Simulation summary

Crystal, Space group, Functional, Remark, Formation energy referenced to the P4/mmm phases of MgScPd6 and MgScPt6 [meV per atom]
Mg2Sc2Pd5Pt7, I-42m, MS1, doubtful: it includes the strain energy of another functional's geometry, -3.749